Computed values

DFT-PBEsol gives AlGa2YAs4 (space group Pm) a formation energy of -0.40 eV/atom.

DFT-r2SCAN gives ordered SnSe0.5Te0.5 (space group P4/mmm) a formation energy of -0.30 eV/atom.

DFT-PBE predicts that MoW2C2Si (space group Amm2) has a formation energy of -0.03 eV/atom.

DFT-PBE gives Ni2Co2RhC2 (space group Pbam) a formation energy of 0.25 eV/atom.

SevenNet-0 (machine-learned potential) predicts that MgO (space group Fm-3m) (remark: doubtful: it includes the strain energy of another functional's geometry) has a formation energy of -2.72 eV/atom. In the lab, it shows a formation enthalpy of -143.84 kcal/mol (fcc, 298 K).

DFT-r2SCAN gives MoW2NbTe8 (space group P-6m2) (remark: doubtful: it includes the strain energy of another functional's geometry) a formation energy of -0.24 eV/atom.

MACE-MPA-0 (machine-learned potential) gives Rh2LiSi2 (space group P4/mbm) a formation energy of -0.76 eV/atom.

PET-OMAD-S (machine-learned potential) gives Nb3ZrSi4 (space group Pmm2) a formation energy of -0.47 eV/atom.

DFT-PBEsol predicts that Cu2Li (space group I4/mmm) (remark: doubtful: it includes the strain energy of another functional's geometry) has a formation energy of 0.06 eV/atom.

SevenNet-0 (machine-learned potential) predicts that VHI (space group P6_3/mmc) has a formation energy of -0.04 eV/atom.

PW91 gives Mo2W2S3Se5 (space group P3m1) (remark: doubtful: it includes the strain energy of another functional's geometry) a formation energy of -0.70 eV/atom.

DFT-PBEsol predicts that HfZrSr2O6 (space group I4/m) has a formation energy of -3.44 eV/atom.

DFT-PBEsol gives TaGe (space group F-43m) a formation energy of 1.11 eV/atom.

DFT (LDA) predicts that Ni2Ge (space group P63/mmc) has a formation energy of -0.29 eV/atom. In the lab, Ni2Ge (Pnma) shows a formation enthalpy of -111 kJ/mol, or -0.383 eV/atom.

SevenNet-0+D3(BJ) (machine-learned potential) gives ordered Cd0.2Hg0.8Se (space group I-4m2) a formation energy of -0.26 eV/atom.

DFT-PBE gives ZrNa2CaS4 (space group Pc) (remark: doubtful: it includes the strain energy of another functional's geometry) a formation energy of -1.55 eV/atom.

rev-vdW-DF2 gives Sn3CuO4 (space group P4mm) a formation energy of -1.21 eV/atom.

PET-OMat-S (machine-learned potential) gives Zn3CdMgTe5 (space group R3m) a formation energy of -0.54 eV/atom.

DFT-r2SCAN gives FeRuNb2 (space group P4/mmm) (remark: doubtful: it includes the strain energy of another functional's geometry) a formation energy of -0.14 eV/atom.

WC gives HgBa2GeO5 (space group Pmm2) (remark: doubtful: it includes the strain energy of another functional's geometry) a formation energy of -1.73 eV/atom.

MACE-MPA-0 (machine-learned potential) predicts that ordered Hf0.5Zr0.5O2 (space group R-3m) has a formation energy of -3.56 eV/atom.

DFT-r2SCAN predicts that WMoSe4 (space group P-6m2) (remark: doubtful: it includes the strain energy of another functional's geometry) has a formation energy of -0.68 eV/atom.

MACE-MPA-0+D3(BJ) (machine-learned potential) gives Ti2ZrBa3O9 (space group Amm2) a formation energy of -3.36 eV/atom.

DFT-PBE predicts that Ru3NbZr2Si3 (space group Amm2) (remark: doubtful: it includes the strain energy of another functional's geometry) has a formation energy of -0.82 eV/atom.

DFT-PBE gives ScGdSb4 (space group Amm2) a formation energy of -0.61 eV/atom.

DFT-r2SCAN gives ordered RuGe0.25Si0.75 (space group R3) a formation energy of -0.54 eV/atom.

DFT-PBE predicts that ordered Sn0.5Ge0.25Si0.25 (space group R3m) (remark: doubtful: it includes the strain energy of another functional's geometry) has a formation energy of 0.19 eV/atom.

MACE-MPA-0 (machine-learned potential) predicts that β-SnSe (space group Cmcm) (remark: doubtful: it includes the strain energy of another functional's geometry) has a formation energy of -0.43 eV/atom. When it is measured, the formation enthalpy is -94.5 kJ/mol (β, 298 K).

revPBE gives Ni6CoMn (space group P4/mmm) (remark: doubtful: it includes the strain energy of another functional's geometry) a formation energy of -0.06 eV/atom.

PET-MAD-S 1.6 (machine-learned potential) gives PtPdTe2 (space group C2/m) (remark: doubtful: it includes the strain energy of another functional's geometry) a formation energy of -0.33 eV/atom.

DFT-PBE predicts that NiGeAs (space group F-43m) has a formation energy of -0.11 eV/atom.

AM05 predicts that CdBeO2 (space group P3m1) has a formation energy of -1.60 eV/atom.